| compound | symmetry | system | theory | number of C lattice sites left unoccupied | number of Si lattice sites left unoccupied | final count of defect atoms (interstitials + shifted atoms + antisites) | number of atoms relocated to another lattice site of their own species | distance between the initial and final positions of the primary knock-on atom (PKA) [angstrom] |
|---|---|---|---|---|---|---|---|---|
| SiC | P63mc | Si PKA, 4H polytype, single trajectory of a 67.5 eV PKA on one of the inequivalent sites, coordinated by 4 C, 192-atom supercell at 0 K, recoil direction about 3° from [0001] and 3° from the direction to a bonded neighbor, impact parameter 0.1 Å with the C atom 1.9 Å ahead | r2SCAN molecular dynamics | 1 | 0.00 | 4 | 1 | 5.0 |